First-principles data

ZrIn3 (100) (I4/mmm), thickness t = 6.3 Å
functional: HSE06 hybrid DFT
remark: doubtful: it includes the strain energy of another functional's geometry
surface energy: 1.24 J/m²